Computed values

Q: What does r²SCAN+rVV10 with HSE06 band edges give for chalcopyrite MgGeP2(110) on tetragonal AgGaS2(110), fit 2 (remark: this method missed its lab check)?
A: The VBO (film relative to the substrate) is 0.55 eV and the CBO (film relative to the substrate) is 0.37 eV.

Task: estimate the r²SCAN+rVV10 with HSE06 band edges result for loellingite FeAs2(010) on hexagonal ZnO(11-20).
Answer: VBO (film relative to the substrate) 1.60 eV and CBO (film relative to the substrate) 0.41 eV

Q: What does DFT-r2SCAN give for La/In2AsP(001)?
A: The energy per unit interface area is -3.74 J m⁻².

Q: What does dielectric-dependent hybrid r²SCAN give for CuInSe2 in I-42d?
A: The calculated band gap with SOC is 0.80 eV.
Measurements on it find a band gap of 1.04 eV (chalcopyrite, 300 K).

Q: What does DFT-r2SCAN give for F in an interstitial position at the interface of a C54-phase TiSi2(311) film with Si(111) (1.3 x 10^14 cm^-2) (remark: another sort of site lies lower; the contact is strongly strained; an idealized interface; this method failed its lab check)?
A: The energy difference, interstitial in the Si interior minus principal interface site is 1.37 eV, the E(Si site, 2nd atomic layer of Si) − E(main interface site) is -0.13 eV, the interfacial interstitial energy relative to the main interface site is 0.00 eV, the substitutional impurity energy on the Si site in bulk C54-TiSi2, relative to the main interface site is 1.93 eV and the relative energy of the interstitial in the interior of C54-TiSi2 (main interface site = 0) is 2.09 eV.

Task: estimate the DFT-r2SCAN result for VP/α-Ga2O3(0001).
Answer: energy per unit interface area -0.11 J m⁻²

Q: What does r²SCAN+rVV10 give for orthorhombic YSi(111)/cubic SiGe(110) (remark: this method failed a lab check: work of separation)?
A: The work per unit area to separate the interface into two free surfaces is 2.21 J m⁻².

Q: What does a dielectric-dependent hybrid+SOC give for a KSb0.25Ta0.75O3/Ca0.5Sr0.5SnO3 heterostructure on SrTiO3(001)?
A: The VBO (first layer relative to the second layer) is 0.138 eV, the calculated energy gap of the first layer is 4.285 eV and the calculated energy gap of the second layer is 4.999 eV.

Q: What does r²SCAN+rVV10 with HSE06 band edges give for a Co(0001) coating on quartz-type GeO2(0001)?
A: The φ_Bn is 0.76 eV.

Q: What does r²SCAN+rVV10 give for bilayer YSe3 (remark: this method failed a lab check: work of separation)?
A: The energy per unit area required to separate the layers is 0.368 J m⁻².

Q: What does r²SCAN+rVV10 give for cubic CdS(110)/cubic InAs(110)?
A: The reversible work per unit area to separate the interface into two free surfaces is 1.20 J m⁻², the minimum film–substrate interatomic distance is 2.56 Å and the interfacial dipole is 0.25 eV.

Q: What does r²SCAN+rVV10 give for monolayer MoTe2 on TiS2?
A: The unrelaxed W_sep is 0.315 J m⁻², the interfacial separation d_int is 3.491 Å, the contact work function is 5.943 eV and the E_vac(with sheet) − E_vac(without sheet) is -0.857 eV.

Q: What does r²SCAN+rVV10 with HSE06 band edges give for cubic Si(110) on cubic Dy2O3(110) (remark: 4f levels left out)?
A: The VBO (film relative to the substrate) is 3.28 eV and the CBO (film relative to the substrate) is -1.10 eV.

Task: estimate the r²SCAN+rVV10 result for tetragonal Ta2Ni(211)/cubic MgS(100) (remark: this method failed a lab check: work of separation).
Answer: work per unit area to separate the interface into two free surfaces 1.58 J m⁻²

Task: estimate the r²SCAN+rVV10 result for tetragonal CoPt(100)/tetragonal NbP(103).
Answer: work per unit area to separate the interface into two free surfaces 3.32 J m⁻², shortest distance across the interface 2.18 Å and interfacial contact potential -0.54 eV

Q: What does r²SCAN+rVV10 give for trigonal BaMg2Sb2(0001)/cubic InAs(110)?
A: The work per unit area to separate the interface into two free surfaces is 0.70 J m⁻², the shortest distance across the interface is 2.55 Å and the interfacial dipole is -0.70 eV.

Q: What does DFT-r2SCAN give for crystalline VWN2 on Al2O3, with 2 interfacial O atoms per nm² (remark: a learned potential made the glass)?
A: The separated-electrode WF is 4.752 eV and the rigid work of separation is 2.695 J m⁻².

Q: What does r²SCAN+rVV10 with HSE06 band edges give for monoclinic Ba2ZnO3(001) on orthorhombic SiSe2(110)?
A: The VBO (film relative to the substrate) is 0.98 eV and the CBO (film relative to the substrate) is 2.79 eV.

Task: estimate the r²SCAN+rVV10 result for B2 PrMg(100)/hexagonal PbI2(0001) [4H polytype].
Answer: shortest distance across the interface 3.29 Å and interfacial dipole -1.85 eV

Q: What does a dielectric-dependent hybrid+SOC give for a KSb0.5Nb0.5O3/BaTi0.75Zr0.25O3 heterostructure on KSb0.5Nb0.5O3(001) (remark: this method failed a lab check: barrier for electrons)?
A: The CBO (second layer relative to the first layer) is -0.799 eV.

Task: estimate the r²SCAN with HSE06 band edges result for crystalline Ta on HfO2 (remark: a learned potential made the glass; doubtful).
Answer: φ_Bp 4.16 eV

Task: estimate the HSE06+SOC result for an In0.25Al0.3125Ga0.4375N/Ga0.875Al0.125N heterostructure on GaN(0001) (remark: this method failed a lab check: barrier for holes).
Answer: VBO (first layer relative to the second layer) 0.100 eV

Q: What does r²SCAN+rVV10 with HSE06 band edges give for hexagonal MoN(11-20) deposited on palmierite-type Ba3P2O8(0001) (remark: this method failed a lab check: a barrier's change between two metals on one substrate)?
A: The φ_Bn is 2.07 eV and the φ_Bp is 4.98 eV.

Q: What does r²SCAN+rVV10 give for orthorhombic VB(111)/trigonal CaMg2As2(10-11) (remark: this method failed a lab check: work of separation)?
A: The work per unit area to separate the interface into two free surfaces is 1.66 J m⁻².

Q: What does DFT-r2SCAN give for H in an interstitial position at the interface of a C54-phase TiSi2(010) film with Si(001) (0.67 x 10^14 cm^-2) (remark: an idealized interface; this method failed its lab check)?
A: The ΔSBH for electrons (doped − undoped) is -0.01 eV.

Q: What does r²SCAN with hybrid band edges give for Ge0.7Al0.3O1.85 in contact with GaN (remark: a learned potential made the glass)?
A: The VBO (semiconductor relative to the insulator) is 1.986 eV.

Q: What does r²SCAN+rVV10 with HSE06 band edges give for tetragonal TiSb2(110) deposited on tetragonal LaOF(001) (remark: this method failed a lab check: a barrier's change between two metals on one substrate)?
A: The φ_Bn is 2.25 eV and the φ_Bp is 4.14 eV.

Task: estimate the r²SCAN+rVV10 result for cubic LuRh2(111)/TiO2(101) [P4_2/mnm] (remark: this method failed a lab check: work of separation).
Answer: work per unit area to separate the interface into two free surfaces 3.70 J m⁻²

Task: estimate the r²SCAN+rVV10 result for P63/mmc Dy(10-10) on Amm2 KNbO3(100).
Answer: shortest distance across the interface 2.12 Å and interfacial dipole 1.22 eV

Task: estimate the DFT-r2SCAN result for TiZrO4 in contact with InAlAs2 (remark: a learned potential made the glass; this method failed its lab check).
Answer: dielectric film density 4.289 g cm⁻³ and insulator's high-frequency relative permittivity ε_∞ 4.565

Task: estimate the r²SCAN+rVV10 result for zircon-type CaCrO4(110)/trigonal La2O3(0001).
Answer: work per unit area to separate the interface into two free surfaces 0.58 J m⁻², shortest distance across the interface 2.22 Å and interfacial dipole 0.64 eV

Q: What does r²SCAN+rVV10 with HSE06 band edges give for Fm-3m NiSi2(110) on F-43m BN(110) (remark: this method failed a lab check: a barrier's change between two metals on one substrate)?
A: The φ_Bn is 2.14 eV and the φ_Bp is 3.65 eV.